Simulation summary

## NH₃ on C₂H₅/Ru(0001) at a precoverage of 3.9 C₂H₅/nm², surface cell area 1.02 nm²
optB88-vdW//rev-vdW-DF2 results
remark: the same calculation in rev-vdW-DF2 missed its lab check on clean surfaces
ΔE_ads (negative for stable adsorption): -0.77 eV
E_ads − E_ads(clean surface), positive if weaker: 0.39 eV

## germanium dangling bond with two Si back-bonds and one Ge back-bond near the SiO₂/Si₀.₅Ge₀.₅(001) interface, Si₀.₅Ge₀.₅ relaxed, Si₀.₅Ge₀.₅ side of interface 2, d = 0.6 Å
r²SCAN results
remark: one site in one model; one charge is only metastable; the same calculation in HSE06 failed its lab check on Si and SiC
trap energy ET − EV for the +1/0 transition, with respect to the Si₀.₅Ge₀.₅ valence band: -0.52 eV

## zircon-type O₄SiZr, O-site vacancy, total magnetic moment 1 μB for q = +1 and 0 μB for q = 0
HISS + one-dimensional multiphonon theory with HSE06 coupling results
remark: one charge is never the lowest (negative U); other routes probably dominate; such values missed their lab check badly, and real capture can be far faster
direct nonradiative multiphonon electron capture cross section at T = 300 K, initial charge state +1: 8.7e-22 cm²

## Rh in place of one Mo atom 1.2 Å below the Si-terminated hexagonal MoSi2(10-11) surface
rev-vdW-DF2 results
vertical offset of Rh above the highest atoms of the clean substrate: -1.34 angstrom
distance of Rh from the ideal lattice position: 0.15 angstrom
shortest d(Rh–Si): 2.43 angstrom
Rh Bader charge: -0.84 e
largest atomic displacement in the host lattice: 0.12 angstrom

## Si(100)-(2×1), with one H on each dimer atom, band of the Si-H stretch of SiH bonded to three Si (the 2nd highest in wavenumber of 3 such; 2 modes per cell) at the reacting site after the step Si-H* + Ir(acac)3 → Si-Ir(acac)2* + Hacac, 1.2 nm² cell
rev-vdW-DF2 results
remark: not checked against measurements; the product may have lower forms
surface-normal component of the infrared intensity per cell: 14 km/mol

## transition state of the gas-phase silylation Rh(Me-amd)(CO)2 + Si2H6 → Rh(SiH3)(CO)2 + SiH3N(C(CH3)(NCH3))(CH3), singlet path, step 2 of 2; Me-amd: N,N'-dimethylacetamidinate
ωB97X-D3(BJ) results
rhodium–nitrogen distance for the bond that the reaction cleaves: 2.20 angstrom
Rh-N Mayer bond order (bond broken by the reaction): 0.62
internuclear distance R(Si-Si) of the bond that undergoes scission: 3.25 angstrom
Mayer bond order of the Si-Si bond cleaved in the reaction: 0.05
separation of the rhodium and silicon atoms between which the reaction forms a bond: 2.32 angstrom
Mayer bond order of the Rh–Si bond formed in the reaction: 0.92

## otherwise bare Ge(001)-(2×1), reaction Ga(CH3)2* → GaCH3* + CH3* (decomposition of an adsorbed fragment; the group's CH3 moves to a surface Ge atom that is three or more bonds from its site, and its Ga atom bonds to a surface Ge atom that is two bonds from its site) at the two atoms of one dimer (Ge-Ga(CH3)2 and Ge-CH3), 2.56 nm² surface cell
HSE06-D3(BJ)//r²SCAN+rVV10 results
remark: not checked against measurements
E_rxn: -0.18 eV
reaction energy for forming the product at the most favorable site found: -0.70 eV

## transition state of the gas-phase ligand exchange WCl6 + Al(N(CH3)2)3 → W(N(CH3)2)Cl5 + Al(N(CH3)2)2Cl, step 1 of 2 on the singlet surface
ωB97X-V results
tungsten–chlorine distance for the bond that the reaction cleaves: 2.41 angstrom
W-Cl Mayer bond order (bond broken by the reaction): 0.79
aluminum–nitrogen distance for the bond that the reaction cleaves: 1.83 angstrom
Al-N Mayer bond order (bond broken by the reaction): 0.94
separation of the tungsten and nitrogen atoms between which the reaction forms a bond: 3.64 angstrom
Mayer bond order of the W–N bond formed in the reaction: 0.17

## an extra Bi atom in amorphous La2O3, charge +2, Fermi level at mid-gap, mean over cells' lowest sites
r²SCAN results
remark: not checked against measurements; a learned potential made the glass; an electronic state is unsure; the glass settled further in some cells
formation energy in the Bi-rich limit (bulk Bi reference): 0.57 eV
formation energy with μ_Bi set to the energy of an isolated Bi atom: -1.71 eV

## zinc blende CSi, Si self-interstitial, 3C polytype, charge +2, spin 1, about C3v symmetry, nucleus: Si with 4 C at 1.81 to 2.00 Å and 1 Si at 2.40 Å, 2.4 Å from the atom with the most spin, mean of 3 alike
HSE06 results
remark: the ground state is unsure; the cell is far too small for this state
integrated spin magnetization in the atom's Voronoi volume: 0.045 electrons
s contribution to the site's PAW-sphere spin magnetisation: 0.001 electrons
site-projected net spin of p character (PAW sphere): 0.011 electrons
Nd↑ − Nd↓ in the atom's PAW sphere: 0.005 electrons

## Mo(110) slab with a p(2×1) array of O adatoms in threefold-coordinated hollows (½ monolayer), C atom (in C9H24N3Zr; bonded to 2 H, N, C and Zr) of reacted Zr(NEtMe)4 (split into C9H24N3Zr (on Mo and O) and C3H8N (on Mo)), adsorption density 0.55 nm⁻²
RPBE ΔSCF on r²SCAN+rVV10 geometries results
remark: not checked against measurements; other products may be lower
core-level C 1s binding-energy shift (relative to C bonded to 2 H, N and C in gaseous Zr(NEtMe)4, after adding the adsorbate-free surface's work function): 0.14 eV

## corundum (Al₂O₃), substitutional Ir impurity at the Al site, neutral charge state
r²SCAN + T-matrix results
remark: not checked against measurements
lowest resonance frequency in phonon scattering from the phase shifts, including broad resonances: 4.7 THz

## thermal ALD of W on W(110) from WBr5, then (CH3)2NNH2, doses: 10 Pa for 2 s then 100 Pa for 10 s, with 5 s purges
a mean-field microkinetic model on r²SCAN+rVV10//rev-vdW-DF2 (worse than guessing on published processes) results
remark: this model missed its lab check; saturation is unsure, as dense layers rebuild the surface; no growth of W; that may be false, as this functional puts deposition too far uphill
net areal density of W atoms added per cycle at 100 °C: 0.00 atoms/nm²
net areal density of W atoms added per cycle at 200 °C: 0.00 atoms/nm²

## the gas-phase dissociative ionization e⁻ + MgCl(NEtMe) → MgCl⁺ + NEtMe + 2 e⁻
PBE0-D3(BJ)//ωB97X-D3(BJ) results
remark: not checked against measurements
thermochemical onset at 0 K: 10.55 eV

## an N vacancy near the interface of SiO2 on the polar faces of GaN, 3.9 Å into the GaN from interface 1, the Ga face, (0001), of GaN against SiO2, total charge +1, reaction: the N vacancy + H2 → 2 H on its cations
HSE06 results
remark: one path at one site in one model; the H2 is bound to the site; the products have a lower arrangement; not checked against measurements
energy of the transition state relative to the final state: 1.93 eV
reaction energy, ΔE: -1.83 eV

## Hf₀.₅Zr₀.₅O₂ (polar orthorhombic Pca2₁) doped with Ga on 12.5% of the cation sublattice and charge-balanced by vacancies on 3.12% of O sites, epitaxial constraint: polar phase (111), biaxial strain +2%, orientation of lowest energy for this phase, 1 SQS, Hf₁₄Zr₁₄Ga₄O₆₂
LDA results
remark: not checked against measurements; the best-oriented polar phase is strongly distorted
short lattice constant of the pseudocubic cell: 5.003 angstrom
length of the middle pseudocubic axis: 5.063 angstrom
length of the longest pseudocubic cell edge: 5.215 angstrom